{"formula": "monoclinic Lu2ZnPtO6", "sg": "C2/m, No. 12", "xc": "HSE06 hybrid DFT", "mean bond length between the Lu site and its 5 nearest neighbours [Å]": 2.233}